Within DFT (r2SCAN), C substituting for Si near the SiO2/4H-SiC interfaces on the (0001) and (000-1) faces, model 3 (1.6 Å into the 4H-SiC from interface 2, the C face, (000-1), of 4H-SiC against SiO2, at a site bonded to 4 C, Fermi level at the VBM of 4H-SiC, against graphite and Si) (remark: one site in one model; includes a wider rearrangement of the stack; not checked against measurements) is found to have a formation energy (charge -2) of 7.41 eV.
Nb in place of one W atom 5.1 Å below the Si-terminated tetragonal WSi2(112) surface was studied in rev-vdW-DF2 (remark: this method missed its lab check on pure metals), where its substitution energy (Nb taken from solid Nb, W returned to solid W) equals -0.33 eV.
Ru(C6H6) adsorbed on Ru/Si-terminated CsCl-type RuSi(110) precovered with 14.4 Si per nm² (0.97 nm² cell) was studied in rev-vdW-DF2 (remark: the surface itself rearranges), where its net Bader charge on the adsorbate equals -0.41 e, its work function change on adsorption equals -0.75 eV and its highest harmonic wavenumber of the adsorbate equals 3108 cm-1.
Within r²SCAN ΔSCF on r²SCAN+rVV10 geometries, a C atom (in C8H22N2Si; bonded to 3 H and C; C-C 1.52 Å; one of 5 alike) of reacted SiH2(NHtBu)2 (turned into C8H23N2Si (with H from the slab, on Ru)) on H-covered Ru(0001) (θ = 1 ML, fcc sites) (coverage 0.63 per nm²) (remark: not checked against measurements; other products may be lower) is found to have an initial-state part of the C 1s shift (relative to C bonded to 3 H and C in gaseous SiH2(NHtBu)2, after adding the adsorbate-free surface's work function) of 1.76 eV.
Within r²SCAN+rVV10, a bilayer of ZrSSe (Se-Zr-S from the bottom) on ZrS2 in AbC CbA stacking (sites lettered from the bottom, anions in capitals, strained to a common lattice) (remark: not checked against measurements) is found to have an energy relative to AbC AcB stacking of 65.60 meV per unit cell, an interlayer spacing between the facing atomic planes of 3.635 Å and an electrostatic potential step (vacuum above minus below) of 83.8 mV.
Within RPBE-D3//r²SCAN+rVV10, Si2Cl6 adsorbed on bare hexagonal La2O3(0001) (coverage 0.83 per nm², intact) (remark: not checked against measurements; at best metastable, as a reacted form is lower in r2SCAN+rVV10) is found to have an adsorption energy (negative if bound) of -1.51 eV.
Within hybrid DFT (HSE06), substitutional scandium on the hafnium site next to a copper interstitial in m-HfO2 (in its lowest form at each charge) (remark: not checked against measurements) is found to have a lowest principal value of the elastic dipole (positive if it expands the crystal) (charge +2, Fermi level at the valence band top) of 2.7 eV, a middle principal value of the elastic dipole (positive if it expands the crystal) (charge +2, Fermi level at the valence band top) of 7.6 eV and a highest principal value of the elastic dipole (positive if it expands the crystal) (charge +2, Fermi level at the valence band top) of 12.4 eV.
Within PBEsol (partly with r²SCAN force constants) + T-matrix and Boltzmann transport, substitutional phosphorus on the silicon site in β-Si3N4 (charge -3, P relaxed off the site, like an interstitial beside a vacancy, no free-carrier scattering, 1e20 defects/cm³) (remark: the same calculation in r2SCAN missed its lab check on dopants that give free carriers; the defect's scattering is probably a little low; this method makes the pure crystal's conductivity far too high) is found to have a mean phonon-defect scattering rate from the force-constant change alone (2 THz) of 1.2 ns⁻¹, a mean phonon-defect scattering rate from the force-constant change alone (3 THz) of 11 ns⁻¹, a mean phonon-defect scattering rate from the force-constant change alone (4 THz) of 40 ns⁻¹, a mean phonon-defect scattering rate from the force-constant change alone (6 THz) of 220 ns⁻¹, a mean phonon-defect scattering rate from the force-constant change alone (8 THz) of 220 ns⁻¹ and a mean phonon-defect scattering rate from the force-constant change alone (12 THz) of 200 ns⁻¹.
A free-standing (100) slab, 1.23 nm thick, of nickel silicide Ni2Si in Pnma (30 atomic layers, both faces Ni-terminated and cut 0.63 Å above the next Ni layer) was studied in DFT (r2SCAN) (remark: this method missed its lab check on elements' work functions), where its work function equals 4.79 eV.
Substitutional nitrogen on the arsenic site in ordered AlSb0.75As0.25 in P-43m (an ordered alloy, with the pure elements as reservoirs) was studied in hybrid DFT (HSE06) (remark: not checked against measurements), where its formation energy with Fermi level in mid gap equals 1.12 eV, its most stable charge with Fermi level in mid gap equals 0.00 e and its formation energy with Fermi level at valence band top (charge 0) equals 1.12 eV.
(001)-oriented polar orthorhombic ZrO2 (space group Pca2_1) between short-circuited titanium-terminated TiN(111) electrodes (8 cation planes thick, rock-salt TiN strained to fit the film, abrupt single-domain model, polarization counted from cubic fluorite, with 1 O removed for each outermost cation at its top interface, polarized toward the top interface) was studied in spin-polarized r²SCAN+rVV10 on geometries relaxed without spin (remark: not checked against measurements; the film became distorted at an interface; includes any change in the interface's reconstruction), where its energy change from the stoichiometric interface (relative to O2 at 0 K, uncorrected) equals 5.53 eV per O removed.
the 6-cation-layer rutile (P42/mnm) GeO2(110) slab in vacuum (2×1 cell, bare, doped with 2 N for O and 1 O vacancy per 36 Å² cell, dopants in the outermost cation layer) was studied in PBEsol on r²SCAN+rVV10 geometries (remark: not checked against measurements), where its solution energy (taking up NH3 and giving off H2O) equals 1.431 eV per N and its change on doping in the vacuum-level step (face near the dopants minus far face) equals -0.28 eV.
Substitutional silver on the zinc site next to a zinc vacancy in zinc oxide ZnO (net spin 1 μB at charge 0 and 0 μB at charge -1) was studied in HISS, where its mass-weighted displacement ΔQ between the charge states (0/-1) equals 2.59 amu^½ Å and its largest displacement of an atom between the charge states (0/-1) equals 0.15 Å.
Within DFT (r2SCAN), the tantalum nitride Ta4N3 in I4/mmm (vacancy-ordered rock-salt structure) is found to have a bulk modulus of 324 GPa.
Within DFT (r2SCAN), a Zn atom (bonded to 4 O; 3.80 Å from the defect) at an O vacancy with one H 2.2 Å away (charge -1; as H on metal; the missing O was bonded to 1 In and 3 Zn; the metals nearest to the vacant site are Zn at 1.5 Å, In at 1.9 Å, Zn at 2.4 Å, Zn at 2.5 Å and Zn at 3.7 Å) in amorphous multicomponent oxide with In, Ga and Zn cations in a mole ratio of 2:1:2 (remark: not checked against measurements; a learned potential made the glass; metals trap two of the electrons, and in HSE06 such forms are almost never as stable as charge +1; without the cell's charged background, about 0.2 eV higher per unit of positive charge; with the core hole its sign may differ) is found to have an initial-state Zn 1s binding-energy shift (relative to its element's mean in the defect-free film) of 0.06 eV and an initial-state Zn 1s binding-energy shift (relative to the same atom without the defect) of -0.01 eV.
the elementary step SiHCl3* → SiCl3* + H* on the Si termination of tetragonal MoSi2(112) at 5.6 nm⁻² I precoverage (1.24 nm² cell) was studied in harmonic transition-state theory on RPBE//rev-vdW-DF2 (remark: the barrier may be too high, as the path starts above the reactants' lowest state; the surface itself rearranges; the layer rearranges into a higher form than its reference, and a lower one may exist; the search may have missed a lower arrangement of the layer; may be too fast, as any rise to the separated fragments isn't counted), where its log10 of the reaction probability per collision from the gas (300 °C, if the layer doesn't block it) equals -36.0.
Within RPBE on rescaled r²SCAN geometries, interstitial C paired with Mn substituting for Mo in Mo in Im-3m (108-site supercell, 1.85 Å apart, sharing 4 host neighbours, C beside 5 Mo) (remark: not checked against measurements; the functionals find different magnetic states; the interaction reaches far, so further shells and periodic images may matter) is found to have a binding energy (positive if they attract) of 0.790 eV.
An In atom (bonded to 5 O and 1 H; to 6 O without the defect; 2.23 Å from the defect) at an O vacancy holding one H (charge +1; as H on metal; the missing O was bonded to 2 In, 1 Ga and 1 Zn; nearest metals Ga at 2.1 Å, In at 2.2 Å, Zn at 2.3 Å, In at 2.9 Å and Ga at 3.5 Å) in amorphous multicomponent oxide with In, Ga and Zn cations in a mole ratio of 2:3:1 was studied in DFT (r2SCAN) (remark: such values missed their lab check, which had only other elements; a learned potential made the glass; the sign means little, as η is near 1), where its quadrupole coupling C_Q of ¹¹⁵In equals -221 MHz and its field-gradient asymmetry η equals 0.95.
S on As's site in Ga7AlAs8 in F-43m (an ordered alloy, on the 16e site with 1 Al + 3 Ga neighbours at a mean 2.45 Å) was studied in r²SCAN with HSE06 band edges + a hydrogenic model with r²SCAN's band mass (remark: spin-orbit coupling matters here, and is left out; this method missed its lab check), where its transition level above valence band (+1/0) equals 1.48 eV and its transition level below conduction band (+1/0) equals 0.01 eV.
Within G0W0@ωB97X-D3(BJ)//ωB97X-D3(BJ), gaseous GeMe3(OSiMe3) (name: trimethyl(trimethylsiloxy)germane) is found to have a binding energy of occupied level 7 (counted from the highest, with levels of like energy grouped) of 13.7 eV, a binding energy of occupied level 8 (counted from the highest, with levels of like energy grouped) of 14.0 eV, a binding energy of occupied level 9 (counted from the highest, with levels of like energy grouped) of 14.4 eV, a binding energy of occupied level 10 (counted from the highest, with levels of like energy grouped) of 14.8 eV, a binding energy of occupied level 11 (counted from the highest, with levels of like energy grouped) of 15.3 eV and a binding energy of occupied level 12 (counted from the highest, with levels of like energy grouped) of 17.3 eV.
Within DFT (LDA), wurtzite AlN with Zn on 8.33% of the cation sites and Zr on 8.33% of the cation sites ((0001) film at +3% biaxial strain, one quasi-random Al40Zn4Zr4N48 cell, uniform polarization reversal through the layered hexagonal structure) (remark: not checked against measurements) is found to have a switching barrier of 142.2 meV per formula unit, an energy of the reversed state relative to the start, with the dopants left in place of -3.0 meV per formula unit and a spontaneous polarization (half the charge switched along c) of 108.8 μC/cm².
An oxygen vacancy in cubic Sc2O3 in Ia-3 (net spin 0 μB at charge +2 and 1 μB at charge +1) was studied in DD-r²SCAN (remark: such values missed their lab check), where its vertical emission energy if radiative (electron capture at charge +2) equals 1.64 eV, its vertical photoionization energy (electron release from charge +1) equals 3.98 eV, its vertical emission energy if radiative (hole capture at charge +1) equals 2.73 eV and its vertical photoionization energy (hole release from charge +2) equals 5.07 eV.
A Si atom (bonded to 1 O at 1.79 Å and 4 N at 1.79 to 2.00 Å; bonded to the added O; 3.2 Å into the amorphous Si3N4 from the interface) at interstitial O (charge -2; 2.6 Å into the amorphous Si3N4 from the interface) in a stack of SiO2/Si3N4 interface was studied in HSE06 ΔSCF (remark: atoms' shifts narrowly missed their lab check; one small model of the interface; the frozen core made Si's shifts 12% too large in test molecules), where its core-level Si 2p binding-energy shift (relative to the same atom without the defect) equals -0.96 eV.
An O atom (neighbours Zn at 1.94 Å (which has 4 O), Zn at 1.97 Å (5 O), Zn at 2.10 Å (5 O), In at 2.12 Å (6 O)) in amorphous oxide of In and Zn in the atomic ratio 1:5 (defect-free, quenched sample 2, 1 eV broadening, energy scale calibrated to ZnO's measured peak) was studied in r²SCAN with half a core hole (remark: such values missed their lab check; a learned potential made the glass), where its onset of the O K-edge absorption (where the cross-section reaches 0.25 Mb) equals 532.07 eV, its centroid of the O K-edge absorption (over 528 to 548 eV) equals 538.73 eV and its peak energy of the O K-edge absorption (the only peak) equals 536.5 eV.